Relaxed structures from a DFT study of an ordered monolayer of the carboxylic acid C12H24O2 (R-COOH → RCOO* + ½ H2, R = undecyl) on bare Al(111)

They can include metastable forms, forms that only their symmetry keeps from distorting, and reference structures, such as a clean host or a free molecule. Many lattices were held, and may come from another functional. Learned potentials proposed many of the starting structures, and made any amorphous part.

A slab (12 Al, 12 C, 23 H and 2 O atoms), relaxed in rev-vdW-DF2 with the first 6 atoms held:
49
Lattice="-4.2304 -2.4424 0 0 -4.8848 0 0 0 42" pbc="T T F"
Al -2.82 -3.257 1
Al 0 -3.257 1
Al -1.41 -0.814 1
Al -1.41 -4.071 3.303
Al -2.82 -1.628 3.303
Al 0 -1.628 3.303
Al -4.206 -7.31 5.689
Al -1.418 -2.478 5.69
Al -2.863 -4.861 5.755
Al -1.386 -0.84 7.911
Al -4.224 -5.733 8.201
Al -2.798 -3.271 8.262
O -4.041 -5.528 10.102
O -2.911 -3.569 10.169
C -3.422 -4.602 10.731
C -3.207 -4.78 12.212
H -2.203 -5.243 12.303
H -0.123 -4.149 12.32
H -3.124 -3.785 12.682
C -0.01 -3.22 12.905
H -0.997 -2.72 12.878
H -2.859 -6.488 14.346
C -3.85 -5.992 14.346
H -0.786 -0.48 14.461
H -3.716 -5.056 14.924
C -0.625 -4.448 15.061
H -1.609 -3.939 15.103
H -3.433 -2.894 16.427
C -0.192 -4.841 16.473
H -1.344 -1.784 16.564
H -0.041 -3.927 17.081
H -2.167 -5.263 17.244
C -1.181 -0.879 17.181
H -3.978 -4.242 18.517
C -0.732 -1.296 18.581
H -1.884 -3.123 18.678
H -0.565 -0.391 19.197
C -1.724 -2.214 19.29
H -2.709 -1.71 19.341
H -0.314 -3.135 20.656
C -1.294 -2.62 20.7
H -2.465 -4.433 20.793
H -1.131 -1.713 21.313
C -2.307 -3.523 21.401
H -3.285 -3.007 21.431
H -0.929 -4.454 22.815
C -1.891 -3.913 22.817
H -2.642 -4.564 23.294
H -1.766 -3.021 23.453

A slab (12 Al, 12 C, 23 H and 2 O atoms), relaxed in rev-vdW-DF2 with the first 6 atoms held:
49
Lattice="-4.2304 -2.4424 0 0 -4.8848 0 0 0 42" pbc="T T F"
Al -2.82 -3.257 1
Al 0 -3.257 1
Al -1.41 -0.814 1
Al -1.41 -4.071 3.303
Al -2.82 -1.628 3.303
Al 0 -1.628 3.303
Al -2.849 -4.865 5.697
Al -1.406 -2.475 5.7
Al -4.189 -7.299 5.76
Al -1.438 -0.83 7.912
Al -2.848 -3.29 8.206
Al -0.041 -3.265 8.255
O -2.939 -3.018 10.105
O -4.068 -5.944 10.164
C -3.405 -2.001 10.726
H -2.184 -6.107 12.235
C -3.087 -1.866 12.193
H -2.071 -3.754 12.313
H -3.892 -6.174 12.678
H -3.73 -3.799 12.915
C -2.808 -3.185 12.907
C -2.294 -2.987 14.332
H -1.375 -2.369 14.303
H -1.283 -4.893 14.442
H -3.028 -2.404 14.922
H -2.916 -4.906 15.113
C -1.992 -4.299 15.051
H -0.492 -3.495 16.386
C -1.412 -4.107 16.452
H -0.394 -1.128 16.542
H -2.12 -3.518 17.067
H -2.015 -6.028 17.241
C -1.092 -5.419 17.164
H -3.8 -7.062 18.478
H -3.71 -4.692 18.644
C -0.493 -0.342 18.556
H -1.19 -4.632 19.177
H -1.102 -2.26 19.338
C -0.177 -1.655 19.266
H -2.884 -3.32 20.596
H -2.81 -5.829 20.744
C -3.814 -3.919 20.663
H -0.279 -0.883 21.286
C -3.514 -5.242 21.363
H -0.212 -3.398 21.413
H -2 -4.491 22.747
C -2.942 -5.066 22.769
H -2.731 -6.036 23.246
H -3.647 -4.519 23.417

A slab (12 Al, 12 C, 23 H and 2 O atoms), relaxed in rev-vdW-DF2 with the first 6 atoms held:
49
Lattice="-4.2304 -2.4424 0 0 -4.8848 0 0 0 42" pbc="T T F"
Al -2.82 -3.257 1
Al 0 -3.257 1
Al -1.41 -0.814 1
Al -1.41 -4.071 3.303
Al -2.82 -1.628 3.303
Al 0 -1.628 3.303
Al -0.033 -4.867 5.697
Al -1.381 -2.422 5.696
Al -2.819 -4.932 5.757
Al -2.821 -3.223 7.911
Al -0.015 -3.215 8.194
Al -1.4 -5.657 8.256
O -3.972 -5.698 10.088
O -1.711 -5.713 10.17
C -2.862 -5.784 10.723
C -2.952 -5.984 12.213
H -1.74 -2.887 12.208
H -3.944 -6.417 12.413
H -2.95 -4.981 12.685
C -1.855 -1.973 12.82
H -0.882 -1.451 12.764
H -1.049 -4.172 14.333
H -3.191 -2.831 14.282
C -2.197 -2.341 14.266
C -1.19 -3.263 14.948
H -2.313 -1.417 14.866
H -0.199 -2.768 14.991
H -2.613 -4.163 16.305
C -1.62 -3.673 16.357
H -0.483 -0.627 16.435
H -1.767 -2.766 16.976
H -3.878 -6.56 17.124
C -0.638 -4.609 17.057
H -2.078 -5.527 18.385
C -1.092 -5.027 18.455
H -4.165 -4.411 18.545
H -1.258 -4.123 19.072
H -3.355 -3.005 19.239
C -0.108 -1.067 19.165
H -1.538 -2.011 20.491
C -0.562 -1.491 20.562
H -3.61 -5.739 20.668
H -0.746 -0.59 21.179
C -3.791 -4.835 21.279
H -2.818 -4.314 21.342
H -0.963 -3.362 22.645
C -0.014 -2.8 22.68
H -3.497 -5.879 23.18
H -0.18 -1.913 23.316

A slab (28 Al, 24 C, 46 H and 4 O atoms), relaxed in rev-vdW-DF2 with the first 14 atoms held:
102
Lattice="-9.8709 -2.4424 0 0 -4.8848 0 0 0 42" pbc="T T F"
Al -7.051 -5.699 1
Al -4.23 -5.699 1
Al -8.461 -3.257 1
Al -5.641 -3.257 1
Al -2.82 -3.257 1
Al 0 -3.257 1
Al -1.41 -0.814 1
Al -8.461 -6.513 3.303
Al -7.051 -4.071 3.303
Al -4.23 -4.071 3.303
Al -1.41 -4.071 3.303
Al -5.641 -1.628 3.303
Al -2.82 -1.628 3.303
Al 0 -1.628 3.303
Al -8.467 -4.86 5.602
Al -5.642 -4.868 5.618
Al -2.797 -4.867 5.617
Al -9.869 -2.477 5.64
Al -7.049 -2.458 5.627
Al -1.455 -2.421 5.606
Al -4.246 -2.491 5.661
Al -0.037 -3.243 7.812
Al -7.051 -5.67 7.93
Al -4.21 -5.689 7.858
Al -1.421 -0.77 8.15
Al -8.43 -3.218 8.153
Al -5.655 -3.24 8.264
Al -2.843 -3.236 8.273
O -8.736 -3.391 10.042
O -1.126 -0.914 10.046
O -5.382 -3.321 10.168
O -3.12 -3.346 10.204
C -9.869 -3.664 10.574
C -4.26 -3.46 10.775
H -8.094 -5.59 11.455
H -0.771 -2.826 11.659
C -0.031 -2.021 11.843
H -3.174 -5.626 12.088
C -8.564 -5.039 12.291
C -4.312 -3.789 12.251
H -7.87 -4.218 12.546
H -5.308 -4.217 12.454
H -2.219 -4.238 12.591
H -0.482 -1.395 12.632
C -3.199 -4.727 12.733
H -4.266 -2.829 12.805
H -9.407 -6.813 13.182
H -6.892 -2.162 13.293
C -8.759 -5.967 13.487
C -7.466 -6.517 14.079
H -2.217 -2.069 14.055
C -3.376 -5.133 14.2
H -4.358 -5.63 14.329
H -9.318 -5.436 14.282
H -6.829 -5.674 14.413
H -1.292 -0.664 14.602
C -2.27 -1.175 14.707
H -3.413 -4.225 14.834
H -8.33 -3.433 14.906
H -5.824 -3.588 15.228
C -7.734 -2.567 15.257
H -1.28 -3.446 15.938
H -8.373 -6.928 15.996
C -6.477 -3.071 15.958
C -2.436 -1.631 16.157
H -5.893 -2.206 16.33
H -3.411 -2.143 16.275
H -0.339 -2.052 16.485
C -1.313 -2.567 16.611
H -7.351 -4.887 16.745
H -2.473 -0.748 16.823
C -6.788 -4.01 17.123
H -4.865 -5.002 17.169
H -0.28 -4.857 17.808
H -7.468 -3.497 17.83
C -5.548 -4.49 17.874
C -1.441 -3.047 18.057
H -2.409 -3.568 18.19
H -9.205 -5.898 18.323
H -4.988 -3.613 18.254
C -0.3 -3.975 18.478
H -6.432 -6.302 18.656
H -1.47 -2.172 18.735
C -5.873 -5.425 19.038
H -3.964 -1.549 19.1
H -6.561 -4.912 19.74
H -9.091 -3.803 19.677
C -4.638 -5.907 19.8
C -0.387 -4.445 19.931
H -1.347 -4.975 20.093
H -8.144 -2.385 20.139
H -4.071 -5.03 20.165
C -9.096 -2.913 20.334
H -0.41 -3.564 20.6
H -5.541 -2.826 20.634
C -4.984 -1.937 20.975
H -4.081 -2.287 21.5
H -5.618 -1.413 21.71
C -9.145 -3.352 21.796
H -8.302 -4.015 22.048
H -0.207 -1.453 22.018
H -9.101 -2.482 22.472

A slab (28 Al, 24 C, 46 H and 4 O atoms), relaxed in rev-vdW-DF2 with the first 14 atoms held:
102
Lattice="-5.6405 -4.8848 0 1.4101 -7.3272 0 0 0 42" pbc="T T F"
Al -4.23 -10.584 1
Al -2.82 -8.141 1
Al 0 -8.141 1
Al -4.23 -5.699 1
Al -1.41 -5.699 1
Al -2.82 -3.257 1
Al 0 -3.257 1
Al -4.23 -8.956 3.303
Al -1.41 -8.956 3.303
Al -2.82 -6.513 3.303
Al 0 -6.513 3.303
Al -4.23 -4.071 3.303
Al -1.41 -4.071 3.303
Al 0 -1.628 3.303
Al -1.446 -7.32 5.634
Al -2.823 -4.895 5.636
Al -1.413 -2.479 5.626
Al -0.005 -0.031 5.607
Al -2.791 -9.764 5.658
Al -4.254 -7.379 5.662
Al -0.045 -4.877 5.653
Al -4.243 -10.631 7.841
Al 0.039 -8.183 7.904
Al -4.226 -5.769 7.954
Al -2.807 -3.3 8.072
Al -2.806 -8.151 8.159
Al -1.393 -5.752 8.219
Al 0.009 -3.291 8.394
O -3.04 -3.107 9.971
O -2.72 -8.457 10.063
O -1.259 -5.608 10.134
O -0.147 -3.645 10.302
C -2.277 -9.526 10.602
C -0.748 -4.655 10.817
H -4.125 -11.283 11.673
H -3.903 -4.611 11.731
C -2.58 -9.801 12.046
C -3.164 -11.21 12.219
C -0.854 -4.737 12.327
H -3.259 -9.02 12.422
H -0.802 -6.89 12.44
H -2.423 -6.222 12.423
H -1.636 -9.721 12.618
H 0.148 -4.528 12.744
H -1.48 -3.884 12.651
C -1.414 -6.063 12.846
H -4.668 -6.384 13.38
H -0.669 -0.854 13.434
C -4.763 -4.242 13.685
C -5.311 -5.65 13.904
H -4.02 -10.833 14.174
H -3.789 -4.147 14.206
H -1.409 -8.322 14.39
H -3.038 -7.648 14.429
C -1.465 -6.166 14.375
C -2.018 -7.516 14.841
H -0.452 -6.019 14.796
H -2.083 -5.347 14.79
H 0.299 -3.268 15.193
H -1.334 -2.595 15.262
C -5.401 -5.994 15.388
C -0.319 -2.496 15.694
H -4.393 -5.903 15.839
H -0.381 -0.348 15.899
H -2.015 -9.892 16.208
H -3.639 -9.215 16.289
C -2.064 -7.736 16.355
C -2.622 -9.116 16.715
H -1.047 -7.624 16.779
H -2.677 -6.948 16.834
H -0.341 -4.927 17.092
H -1.959 -4.231 17.185
C -0.367 -2.765 17.197
H -4.986 -7.548 17.612
C -0.931 -4.129 17.583
H -0.964 -1.972 17.685
H -4.069 -4.253 17.928
H -4.274 -10.887 18.048
C -2.677 -9.437 18.211
C -3.256 -10.829 18.481
H -1.661 -9.366 18.645
H -3.283 -8.673 18.737
H -0.945 -6.516 18.994
H -2.55 -5.802 19.116
C -0.942 -4.36 19.094
C -1.517 -5.717 19.499
H 0.09 -4.267 19.485
H -4.72 -6.032 19.584
H -1.521 -3.553 19.585
H 0.72 -7.776 19.727
C -3.316 -11.23 19.956
C -5.315 -5.301 20.164
H -3.71 -3.863 20.392
H -3.914 -10.487 20.519
C -1.503 -5.95 21.008
H -1.924 -6.934 21.272
H -0.477 -5.907 21.405
H -2.091 -5.18 21.535
C -5.374 -5.741 21.626
H -0.169 -1.863 21.724
H -4.369 -5.767 22.075
H 1.062 -7.495 22.228

A slab (28 Al atoms), relaxed in rev-vdW-DF2 with the first 14 atoms held:
28
Lattice="-5.6405 -4.8848 0 1.4101 -7.3272 0 0 0 42" pbc="T T F"
Al -4.23 -10.584 1
Al -2.82 -8.141 1
Al 0 -8.141 1
Al -4.23 -5.699 1
Al -1.41 -5.699 1
Al -2.82 -3.257 1
Al 0 -3.257 1
Al -4.23 -8.955 3.303
Al -1.41 -8.955 3.303
Al -2.82 -6.513 3.303
Al 0 -6.513 3.303
Al -4.23 -4.071 3.303
Al -1.41 -4.071 3.303
Al 0 -1.628 3.303
Al -2.814 -9.779 5.662
Al -4.225 -7.335 5.662
Al -1.406 -7.338 5.663
Al -5.636 -4.892 5.665
Al -2.814 -4.893 5.665
Al 0.004 -4.894 5.664
Al -1.403 -2.45 5.665
Al -2.799 -8.164 8.05
Al -4.21 -10.607 8.052
Al 0.021 -8.166 8.054
Al -4.207 -5.721 8.052
Al -1.387 -5.722 8.056
Al -2.798 -3.281 8.055
Al 0.024 -3.28 8.051

A slab (28 Al, 24 C, 46 H and 4 O atoms), relaxed in rev-vdW-DF2 with the first 14 atoms held:
102
Lattice="-9.8709 -2.4424 0 0 -4.8848 0 0 0 42" pbc="T T F"
Al -7.051 -5.699 1
Al -4.23 -5.699 1
Al -8.461 -3.257 1
Al -5.641 -3.257 1
Al -2.82 -3.257 1
Al 0 -3.257 1
Al -1.41 -0.814 1
Al -8.461 -6.513 3.303
Al -7.051 -4.071 3.303
Al -4.23 -4.071 3.303
Al -1.41 -4.071 3.303
Al -5.641 -1.628 3.303
Al -2.82 -1.628 3.303
Al 0 -1.628 3.303
Al -8.458 -4.913 5.624
Al -5.648 -4.922 5.636
Al -2.833 -4.914 5.616
Al -0.046 -4.859 5.625
Al -7.071 -2.428 5.592
Al -4.226 -2.425 5.589
Al -1.368 -2.418 5.68
Al -5.657 -3.243 7.821
Al -2.84 -3.284 7.874
Al -8.485 -3.226 7.883
Al -7.067 -5.723 8.173
Al -4.246 -5.745 8.202
Al -1.438 -0.8 8.185
Al -9.853 -5.689 8.258
O -6.796 -5.579 10.076
O -4.533 -5.603 10.11
O -1.375 -1.072 10.085
O -0.217 -3.011 10.157
C -5.673 -5.403 10.662
C -0.925 -2.094 10.707
H -7.359 -3.559 11.736
H -2.62 -5.458 12.144
C -5.68 -4.876 12.074
H -4.868 -4.127 12.13
H -2.094 -3.108 12.094
C -1.337 -2.297 12.143
C -7.013 -4.27 12.51
H -7.783 -5.062 12.558
H -0.484 -2.728 12.696
H -5.371 -5.697 12.75
C -1.929 -1.076 12.842
H -1.125 -0.353 13.067
H -8.648 -2.33 13.521
H -6.142 -2.747 13.771
C -6.899 -3.554 13.854
H -3.525 -2.11 13.862
C -2.67 -1.454 14.125
H -3.751 -4.465 14.263
C -8.219 -2.953 14.332
H -8.951 -3.766 14.511
H -6.511 -4.25 14.623
H -2.017 -2.071 14.773
C -3.18 -5.141 14.927
H -2.32 -4.548 15.291
H -0.022 -3.425 15.3
H -7.375 -6.157 15.395
C -8.072 -2.109 15.597
H -4.949 -6.091 15.73
C -9.396 -6.435 16.112
C -4.057 -5.552 16.109
H -0.206 -4.832 16.355
H -5.067 -3.651 16.381
H -7.594 -2.714 16.392
H -3.513 -1.403 16.731
C -4.509 -4.388 16.991
H -1.204 -1.982 17.029
H -8.57 -4.691 17.095
C -9.246 -5.535 17.337
H -3.62 -3.847 17.37
H -6.242 -5.407 17.784
C -0.708 -2.545 17.844
H -8.746 -6.099 18.15
H -1.384 -3.391 18.079
C -5.371 -4.842 18.168
H -6.5 -3.016 18.461
H -2.389 -5.409 18.713
H -4.797 -5.56 18.783
H -9.768 -3.247 18.846
C -5.867 -3.703 19.058
C -0.583 -1.645 19.072
H -5.005 -3.096 19.399
C -1.928 -1.09 19.543
H -2.613 -1.933 19.753
H -7.462 -4.873 19.93
H -0.106 -2.209 19.897
C -6.654 -4.198 20.27
H -7.946 -2.482 20.492
H -1.14 -4.231 20.593
C -1.82 -5.079 20.777
H -5.991 -4.82 20.904
H -2.801 -4.666 21.063
C -7.259 -3.081 21.119
H -6.46 -2.388 21.439
H -1.425 -0.753 21.641
H -8.81 -4.302 22.05
C -8.006 -3.607 22.344
H -8.464 -2.791 22.925
H -7.326 -4.157 23.015

A slab (16 Al, 12 C, 23 H and 2 O atoms), relaxed in rev-vdW-DF2 with the first 8 atoms held:
53
Lattice="-5.6405 0 0 0 -4.8848 0 0 0 42" pbc="T T F"
Al -2.82 -3.257 1
Al 0 -3.257 1
Al -4.23 -0.814 1
Al -1.41 -0.814 1
Al -4.23 -4.071 3.303
Al -1.41 -4.071 3.303
Al -2.82 -1.628 3.303
Al 0 -1.628 3.303
Al -2.818 -4.852 5.638
Al -0.008 -4.853 5.638
Al -4.231 -2.474 5.705
Al -1.414 -2.454 5.671
Al -4.235 -0.761 7.846
Al -1.422 -0.78 7.931
Al -0.029 -3.254 8.187
Al -2.813 -3.246 8.25
O -5.391 -3.087 10.08
O -3.131 -3.054 10.148
C -4.282 -2.816 10.661
H -0.452 -0.954 11.502
H -3.582 -1.298 11.937
C -4.335 -2.108 11.991
C -0.076 -1.561 12.348
H -0.79 -2.397 12.456
H -3.959 -2.801 12.769
H -1.868 -4.508 13.164
H -5.005 -4.742 13.477
C -0.055 -0.712 13.617
C -1.434 -0.187 14.014
H -2.113 -1.044 14.194
H -5.275 -1.301 14.456
H -3.269 -3.155 14.89
H -0.754 -3.305 15.064
C -1.4 -4.183 15.258
C -2.779 -3.708 15.715
H -3.424 -4.587 15.913
H -0.914 -4.736 16.085
H -4.601 -1.794 16.563
H -2.089 -1.94 16.758
C -2.737 -2.816 16.957
C -4.12 -2.337 17.4
H -4.767 -3.213 17.599
H -2.254 -3.366 17.789
H -0.307 -0.406 18.203
H -3.446 -0.557 18.433
C -4.096 -1.432 18.632
C -5.485 -0.948 19.051
H -0.494 -1.823 19.24
H -3.624 -1.971 19.477
H -4.834 -4.04 20.112
C -5.462 -0.046 20.284
H -0.831 -4.582 20.552
H -5.048 -0.578 21.156

A slab (16 Al, 12 C, 23 H and 2 O atoms), relaxed in rev-vdW-DF2 with the first 8 atoms held:
53
Lattice="2.8203 4.8848 0 -2.8203 4.8848 0 0 0 42" pbc="T T F"
Al 0 1.628 1
Al -1.41 4.071 1
Al 1.41 4.071 1
Al 0 6.513 1
Al 0 3.257 3.303
Al -1.41 5.699 3.303
Al 1.41 5.699 3.303
Al 0 8.141 3.303
Al -1.404 2.455 5.65
Al 1.403 2.456 5.646
Al 0.001 4.87 5.663
Al -0.003 9.738 5.728
Al 0.001 6.547 7.912
Al -0.001 1.715 7.952
Al -1.395 4.146 8.283
Al 1.393 4.141 8.359
O -1.673 3.998 10.179
O 1.711 3.958 10.248
C 0.043 8.598 10.76
H -0.818 2.051 11.668
H -0.544 6.948 11.903
C 0.088 7.844 12.063
C -1.33 2.553 12.51
H -0.729 3.456 12.728
H -0.44 8.437 12.833
H -2.205 5.675 13.378
H 0.903 5.589 13.459
C 1.465 6.508 13.721
C 0.041 1.241 14.213
H 0.594 2.159 14.495
H 0.901 6.978 14.551
H 2.299 4.239 15.118
H -0.816 4.344 15.084
C 0.024 0.278 15.4
C -1.404 4.791 15.91
H 2.258 5.612 16.226
H -0.862 5.715 16.197
H 0.571 3.056 16.798
H 0.866 7.783 16.803
C -1.428 3.828 17.097
C -0.036 3.478 17.623
H -2.032 4.268 17.913
H 0.482 4.408 17.933
H -0.887 6.587 18.445
H -0.583 1.571 18.493
C -0.048 2.494 18.794
C -1.467 7.013 19.286
H -0.631 2.924 19.631
H -0.934 7.937 19.58
H -1.996 5.097 20.185
C -1.476 6.031 20.456
H -0.454 5.765 20.772
H 0.823 1.573 21.328

A slab (16 Al, 12 C, 23 H and 2 O atoms), relaxed in rev-vdW-DF2 with the first 8 atoms held:
53
Lattice="2.8203 4.8848 0 -2.8203 4.8848 0 0 0 42" pbc="T T F"
Al 0 1.628 1
Al -1.41 4.071 1
Al 1.41 4.071 1
Al 0 6.513 1
Al 0 3.257 3.303
Al -1.41 5.699 3.303
Al 1.41 5.699 3.303
Al 0 8.141 3.303
Al -1.411 2.449 5.644
Al -1.405 7.331 5.647
Al -0.001 4.845 5.718
Al 0.003 9.745 5.677
Al 0.004 1.65 7.933
Al 0.01 6.585 7.93
Al 1.43 4.072 8.292
Al -1.416 4.082 8.362
O 1.159 4.254 10.185
O -1.1 4.274 10.252
C 0.05 4.516 10.768
H 2.044 6.075 11.726
H -0.523 6.154 11.933
C 0.089 5.242 12.087
C 1.489 5.619 12.567
H -0.465 4.648 12.837
H 2.052 4.705 12.835
H 0.629 2.483 13.433
H 0.92 7.509 13.439
C 1.454 6.588 13.748
C 0.024 2.072 14.266
H 0.55 1.151 14.591
H 0.856 6.157 14.575
H -0.503 4.005 15.09
H 2.024 3.796 15.151
C -0.002 3.073 15.421
C 1.385 3.411 15.97
H -0.632 2.672 16.238
H -0.946 7.365 16.32
H 0.898 5.37 16.75
H -2.232 5.07 16.887
C 1.354 4.427 17.112
C -0.086 9.612 17.697
H 0.686 4.059 17.913
H 0.359 8.674 18.084
H -0.549 1.828 18.431
H -0.87 6.402 18.559
C -0.102 0.888 18.813
C -1.533 6.07 19.38
H 2.053 5.432 19.63
H -1.092 5.13 19.764
H 0.859 3.191 20.126
C 1.274 2.235 20.489
H -0.532 7.32 20.871
H 0.654 1.907 21.339
